Simulation summary

According to r2SCAN+U, BiCu3Ni4O12 (Im-3) has a real dielectric function ε1(633 nm) of 2.7 and an imaginary dielectric function ε2(633 nm) of 7.5.
According to r2SCAN+rVV10 shifted to the HSE06 gap, CsKSrI4 (I4mm) has a long-wavelength refractive index of 1.74, a high-frequency relative permittivity of 3.03, a RI at 589 nm of 1.78, a Δn (long-wavelength limit) of 0.012, an optical anisotropy Δn (589 nm) of 0.013 and an Abbe's number of 24.
At the r²SCAN level, Cu3Au12Al (P4/mmm) shows a mean Bader atomic volume of copper of 11.5 Å³, a mean Bader atomic volume of gold of 18.2 Å³ and a mean Bader atomic volume of aluminum of 8.0 Å³.
According to r²SCAN, Y2HfCo (Pnma) has a real dielectric function ε1(633 nm) of -0.17 and an imaginary dielectric function ε2(633 nm) of 20.
At the r2SCAN+rVV10 level, Ba5Sn2Sb6 (Pbam) shows a Ba 5p orbital occupancy per atom of 6.0, a Ba 5p-band center vs. VBM (occupied states) of -13.63 eV, a Sn 5s orbital occupancy per atom of 1.4, a Sn 5s-band center vs. VBM (occupied states) of -7.84 eV, a Sn 5p orbital occupancy per atom of 2.5 and a Sb 5s orbital occupancy per atom of 1.8.
According to r²SCAN, 119Sn Mössbauer spectroscopy of Au6SnBi (Pmm2) has a Sn Mössbauer shift δ (w.r.t. CaSnO3 or SnO2) of 2.64 mm/s, a ΔEQ(Sn) of 0.69 mm/s, an EFG tensor eigenvalue Vzz for Sn of -8.30 ×10²¹ V/m² and a Sn quadrupolar asymmetry parameter ηQ of 0.15.
According to r²SCAN, CuSnAs (P3m1) has a plasma energy ħω_p of 4.94 eV, a root-mean-square Fermi velocity of 9.34 ×10⁵ m/s, a figure of merit ρ0λ of 19.6 ×10⁻¹⁶ Ω m², a lowest free-carrier plasma energy of 3.82 eV, a largest principal plasma frequency of 5.41 eV and a resistivity × MFP along the best axis of 16.2 ×10⁻¹⁶ Ω m².
According to r²SCAN, BaMgPt2In (I-4m2) has a V/N of 23.4 Å3/atom.
At the HSE level, AgCu5Cl12 (P-1) shows a theoretical E_gap of 1.35 eV.
At the r²SCAN level, Cu5Si2Se7 (C2) shows a Cu 3d PDOS at EF (states/eV/Cu atom) of 0.55, a Si 3p PDOS at EF (states/eV/Si atom) of 0.044 and a Se 4p PDOS at EF (states/eV/Se atom) of 0.47.
According to HSE, Cs2NpO2S2 (C2/m) has a theoretical lowest direct bandgap of 2.16 eV.
According to r²SCAN, Cs2ZrGe2O7 (C2/c) has a mean net atomic charge of Cs from Bader analysis of 0.86 e, a mean net atomic charge of Zr from Bader analysis of 2.76 e, a mean net atomic charge of Ge from Bader analysis of 2.47 e and a mean net atomic charge of O from Bader analysis of -1.35 e.
At the r²SCAN level, TlFeVSe3 (P21/m) shows a V/N of 23.5 Å3/atom.
According to r²SCAN, Y6Cu5Ga (Cmmm) has an EFG tensor eigenvalue Vzz for Ga of -1.40 ×10²¹ V/m², a Ga quadrupolar asymmetry parameter ηQ of 0.47, an abs(CQ) for Ga of 5.81 MHz and a max. NQR freq. (Ga) of 3.01 MHz.
According to r²SCAN, CdHfGeO5 (C2/c) has a shortest Ge–O bond length of 1.75 Å, a shortest Hf–O bond length of 2.04 Å and a shortest Cd–O bond length of 2.17 Å.
According to r2SCAN+rVV10, Cs2YPuSe4 (P2/m) has a valence band effective density of states Nv at 300 K of 1.4e+19 cm⁻³, a separation of the two highest valence bands in the VBM spin channel of 0.19 eV and an E_VBM − E_VBM(opposite spin) of 1.22 eV.
According to r2SCAN+U, KCu4(PO4)3 (P-1) has a mean Bader atomic volume of potassium of 19.3 Å³, a mean Bader atomic volume of copper of 10.3 Å³, a mean Bader atomic volume of phosphorus of 2.7 Å³ and a mean Bader atomic volume of oxygen of 14.1 Å³.
According to r²SCAN, CsTlRhF6 (P312) has an effective mass of electrons in the (001) plane of 34 m_e.
According to r²SCAN, LaRhAs2 (Cmcm) has a L* (CIELAB colour) of 74, a colour parameter a* of -1, a colour coordinate b* of 2 and a CIELAB chroma of 2.
According to r²SCAN, LiScPdGe (F-43m) has a theoretical lowest direct bandgap of 1.14 eV.
At the r²SCAN level, VMn3Ru4 (Pmmm) shows a m(V) of 0.13 μ_B.
According to r²SCAN, TaVP (Pnma) has a volume-specific absorption cross-section σ_abs/V of a small sphere in H₂O (400–700 nm) of 12 μm²/μm³ and a volume-specific absorption cross-section σ_abs/V of a small sphere in H₂O (700–1350 nm) of 4.9 μm²/μm³.
At the r²SCAN level, La2RuAl (Cm) shows a V/N of 29.6 Å3/atom.
At the r²SCAN level, LaMnSe3 (Pnma) shows an abs(CQ) for Mn of 14.4 MHz and a max. NQR freq. (Mn) of 4.04 MHz.